Task: estimate the DFT-r2SCAN result for rhombohedral Zr₂CAs (R3m).
Answer: resistivity at 300 K 58.9 μΩ cm

Q: What does DFT-PBEsol give for tetragonal RuV₅Si₂ (P4̄m2) (lattice fixed to that of V₅RuGe₂)?
A: The resistivity at 300 K is 52.4 μΩ cm.

Q: What does DFT-PBEsol give for tetragonal AgCd (P4/nmm) (lattice fixed to that of AuAg)?
A: The resistivity at 300 K is 2.9 μΩ cm.
Experimentally, unstrained AgCd (Pm-3m) has a resistivity of 6.6 μΩ cm (298 K).

Task: estimate the DFT-PBEsol result for tetragonal Al₂CuSe₄ (P4̄2m).
Answer: resistivity at 300 K 58.2 μΩ cm

Q: What does DFT-PBEsol give for tetragonal MgHf (P4/nmm)?
A: The resistivity at 300 K is 18.5 μΩ cm.

Q: What does DFT-PBEsol give for bcc elemental sodium ((111) biaxial strain, ε = -1.5%)?
A: The resistivity at 300 K is 3.4 μΩ cm.
Experiment gives unstrained Na (Im-3m) a resistivity of 4.2 μΩ cm (DC).

Task: estimate the DFT-r2SCAN result for Ru5Al (P-62m).
Answer: resistivity at 300 K 66.5 μΩ cm

Task: estimate the DFT-r2SCAN result for hexagonal ZnTi₆As₂ (P6̄2m).
Answer: resistivity at 300 K 59.1 μΩ cm

Task: estimate the DFT-PBEsol result for trigonal CuAg₅ (P3̄m1).
Answer: resistivity at 300 K 2.3 μΩ cm

Q: What does DFT-r2SCAN give for trigonal In₃NAsSb (P3m1) (remark: doubtful)?
A: The resistivity at 300 K is 104.0 μΩ cm.

Q: What does DFT-PBEsol give for trigonal Al₃Cu₂W₃ (P3m1)?
A: The resistivity at 300 K is 87.0 μΩ cm.

Q: What does DFT-PBEsol give for rhombohedral Al₄Ag (R3̄m)?
A: The resistivity at 300 K is 5.0 μΩ cm.

Task: estimate the DFT-r2SCAN result for tetragonal AgBa₂ (I4/mmm).
Answer: resistivity at 300 K 43.0 μΩ cm

Task: estimate the DFT-PBEsol result for trigonal Ga₂Co₂Ge (P3̄m1).
Answer: resistivity at 300 K 12.4 μΩ cm

Task: estimate the DFT-r2SCAN result for tetragonal TaTi₂Sb (P4/mmm).
Answer: resistivity at 300 K 24.7 μΩ cm

Q: What does DFT-r2SCAN give for tetragonal PdIr₂Zr (P4/mmm)?
A: The resistivity at 300 K is 11.6 μΩ cm.

Q: What does DFT-r2SCAN give for hexagonal SnZrTiC (P6̄m2)?
A: The resistivity at 300 K is 18.5 μΩ cm.

Q: What does DFT-PBEsol give for tetragonal YMg₆Ca (P4/mmm)?
A: The resistivity at 300 K is 18.2 μΩ cm.

Task: estimate the DFT-r2SCAN result for orthorhombic TiSc₂N₃ (Immm).
Answer: resistivity at 300 K 17.4 μΩ cm

Task: estimate the DFT-r2SCAN result for hexagonal GaRhTi (P6₃/mmc).
Answer: resistivity at 300 K 25.6 μΩ cm

Task: estimate the DFT-PBEsol result for tetragonal Ga₃Rh₂Ni (P4/mmm).
Answer: resistivity at 300 K 26.1 μΩ cm

Q: What does DFT-PBEsol give for trigonal Zn₂LuSrSi₂ (P3̄m1) (lattice fixed to that of SrLaZn₂Si₂)?
A: The resistivity at 300 K is 53.6 μΩ cm.

Task: estimate the DFT-r2SCAN result for MoZn6 (Fm-3m).
Answer: resistivity at 300 K 55.0 μΩ cm

Q: What does DFT-PBEsol give for orthorhombic Rh₅Ta₃ (Amm2)?
A: The resistivity at 300 K is 50.5 μΩ cm.

Q: What does DFT-PBEsol give for SrAu2Zn (R-3m)?
A: The resistivity at 300 K is 11.5 μΩ cm.

Task: estimate the DFT-PBEsol result for CaZnGeH (P4/nmm) (on the lattice of CaNiGeH).
Answer: resistivity at 300 K 14.3 μΩ cm

Task: estimate the DFT-PBEsol result for tetragonal InPd₅Sb (P4/mmm).
Answer: resistivity at 300 K 13.2 μΩ cm

Task: estimate the DFT-PBEsol result for orthorhombic V₂TiTaN₄ (Pmm2).
Answer: resistivity at 300 K 33.7 μΩ cm

Q: What does DFT-PBEsol give for cubic ZnLu (Pm3̄m) (lattice fixed to that of ZrZn)?
A: The resistivity at 300 K is 40.8 μΩ cm.

Q: What does DFT-PBEsol give for hexagonal Zr₃TaC₂N₂ (P6̄m2)?
A: The resistivity at 300 K is 35.2 μΩ cm.

Q: What does DFT-r2SCAN give for orthorhombic TaZrB₄ (Immm)?
A: The resistivity at 300 K is 7.2 μΩ cm.

Q: What does DFT-PBEsol give for rhombohedral PdCoSi₄ (R3̄m)?
A: The resistivity at 300 K is 12.1 μΩ cm.